Calculated properties

crystal & symmetry & case & method & remark & result \\
\hline
F-covered monoclinic ZrO$_{2}$($\bar{1}$11), 18.0 F atoms/nm² & - & reaction Zr* + F* + Hdmae(g) → Zr(dmae)* + HF(g) (dmae = 2-dimethylaminoethoxide) at a top Zr atom (originally bonded to 6 F; already out on the surface, 6.4 Å from its lattice site), reconstructed surface, 1.33 nm² cell & rev-vdW-DF2//r²SCAN+rVV10 & not checked against measurements; the surface has many rebuilt forms, and lower ones may exist; the surface is metastable, as it has a lower form & reaction energy of the ligand's uptake -0.74 eV \\
Si–N bond cleavage in the silicon nitride cluster model Si(NHSiH$_{3}$)$_{2}$(NH$_{2}$)-NH$_{2}$ by F⁻ with NH$_{4}$⁺ in aqueous solution & - & associative mechanism, 3 additional explicit waters, preformed etchant complex at 1 mol/L & LC-ωPBE-D3(BJ)/SMD//B3LYP-D4 & this method missed its lab check; ωB97M-V's Si-N barriers are far below those from measured etch rates & Gibbs energy barrier at 25 °C (largest rise from the reactants or any minimum reached first) 44.9 kJ/mol; log10 of the Eyring rate per bond in s⁻¹ (25 °C, 1 mol/L of preassociated etchant) 4.9 \\
hydroxylated α-Al2O3(0001), with 15.3 bridging OH per nm² & - & band of the torsion of CH3 bonded to Si (mixed with the skeletal bend at OH bonded to two Al; 3 modes per cell) at the reacting site before the step O-SiMe3* + ZnEt2 → O-ZnEt* + SiMe3Et (earlier: SiMe3(NMe2) binds at O-H and loses NMe2 as HNMe2), 1.4 nm² cell & r²SCAN+rVV10 & such values missed their lab check in r2SCAN+rVV10; less sure, as it couples to atoms that were held & harmonic wavenumber (intensity-weighted mean) 336 cm-1; harmonic wavenumber with D in place of H 283 cm-1 \\
Rh(C$_{2}$H$_{4}$)$_{2}$(2,4-pentanedionate) adsorbed on Rh(211) with a precoverage of 7.3 CO per nm² & - & 1.78 nm² cell, acac: acetylacetonate & r²SCAN+rVV10//rev-vdW-DF2 & the same calculation in rev-vdW-DF2 missed its lab check on clean surfaces; the slab's lower magnetic state isn't used; it binds differently on the clean surface & change in adsorption energy from the clean surface (positive if weaker) 1.27 eV \\
slab of hexagonal wurtzite Al$_{0.67}$Sc$_{0.33}$N(0001) in contact on both sides with the (0001) surface of short-circuited ruthenium electrodes & - & 8 cation planes thick, ordered alloy with zigzag chains of the rarer cation, hcp Ru strained to fit the film, abrupt single-domain model, with 1/3 N added for each outermost cation at its top interface & PBEsol on r²SCAN+rVV10 geometries & not checked against measurements & difference between the polarities in the two interfaces' mean electron barrier (polarized up minus down) -0.17 eV; energy difference between the polarities (polarized up minus down) -1.11 J/m² \\
one Ta atom on free-standing pristine monolayer 1H-WSe2, at 4% biaxial tension & - & - & rev-vdW-DF2 on r²SCAN+rVV10 geometries & the same calculation in r2SCAN+rVV10 missed its lab check; may not be converged & energy relative to the free atom (at the transition state for passing through) -1.17 eV \\
Ga$_{2}$O$_{3}$ in the amorphous phase & - & Ga atom (bonded to 5 O; 3.93 Å from the defect) at interstitial H (charge -1; as a hydroxyl; nearest metals Ga at 2.5 Å, Ga at 2.5 Å, Ga at 2.7 Å, Ga at 3.2 Å and Ga at 3.2 Å) & r2SCAN meta-GGA & not checked against measurements; a learned potential made the glass; metals trap two of the electrons; without the cell's charged background, about 0.2 eV higher per unit of positive charge; with the core hole its sign may differ & initial-state Ga 1s binding-energy shift (relative to its element's mean in the defect-free film) 0.13 eV; initial-state Ga 1s binding-energy shift (relative to the same atom without the defect) 0.01 eV \\
the gas-phase protolysis MoO(NH2)Cl3 + NH3 → MoO(NH2)2Cl2 + HCl & - & - & PBE0-D3(BJ)//ωB97X-D3(BJ) & the same calculation in ωB97M-V missed its lab check on transition metals' reaction enthalpies & reaction enthalpy at 298 K 20.0 kJ/mol \\
8-formula-unit SrTiO$_{3}$ perovskite supercell with 6 Nd substituted for Sr and 6 Al for Ti & - & one quasi-random cell, stress-free, space group Amm2, pseudocubic axes a ≤ b ≤ c, single domain at 0 K and fixed strain & DFT-LDA & the same calculation in r2SCAN+rVV10 missed its lab check; omits the quantum motion that keeps real SrTiO3 non-polar & mean static permittivity 27.8; static permittivity along a 29.9; static permittivity along b 26.8; static permittivity along c 26.8 \\
h-boron nitride & P6$_{3}$/mmc & O–O defect pair (ON–ON), at the measured lattice, charge -1, spin 1/2, about C1 symmetry, nucleus: N with 3 B at 1.40 to 1.45 Å, 2.39 Å from the atom with the most spin & HSE06 hybrid DFT & - & principal ¹⁴N hyperfine value (smallest in size) -0.40 MHz; principal ¹⁴N hyperfine value (middle in size) -0.52 MHz; principal ¹⁴N hyperfine value (largest in size) 3.55 MHz; core-polarization part of the isotropic ¹⁴N hyperfine coupling -0.68 MHz \\
amorphous phase of In-Ga-Zn-O with 3:2:1 cation stoichiometry & - & O atom (bonded to 2 In and 1 Ga at 1.81 to 2.22 Å), quenched sample no. 3, free of defects & LAK on r²SCAN geometries & such values missed their lab check; a learned potential made the glass; the sign means little, as η is near 1 & quadrupole coupling C_Q of ¹⁷O 4.78 MHz \\
bare (111)-oriented nickel surface & - & ordered monolayer of the thiol C8H18S (R-SH → RS* + ½ H2, R = octyl), 5.5 molecules/nm², 2 per cell & rev-vdW-DF2 & not checked against measurements; uncertain by about 0.2 μB & change in the ferromagnetic slab's spin moment on coating -0.3 μB per molecule \\
reaction Ti(CH3)(NH2)Cp2* → Ti(NH2)Cp2* + CH3* on N/Ti-terminated TiN(100) & - & - & optB88-vdW//rev-vdW-DF2 & this method puts whole depositions too far uphill & reaction energy (each species adsorbed separately) -0.60 eV \\
gaseous BHCl2 & - & name: dichloroborane & binary-encounter-Bethe (BEB) theory on G0W0 levels//ωB97X-D3(BJ) & not checked against measurements & electron energy at the peak of the ionization cross section 70 eV \\
bare Au(111) & - & ordered monolayer of the carboxylic acid C13H10O2 (R-COOH → RCOO* + ½ H2, R = biphenyl-4-yl), 3.43 molecules per nm², 1 per cell & rev-vdW-DF2 & this kind of calculation missed its lab check; such changes were mostly too negative; without the herringbone reconstruction & change in work function on coating -0.65 eV \\
gas-phase ion-pair formation e⁻ + SnH2(NMe2)2 → SnH(NMe2)2⁺ + H⁻ + e⁻ & - & - & CCSD(T)//ωB97X-D3(BJ) & not checked against measurements & thermochemical threshold energy at 0 K 8.52 eV \\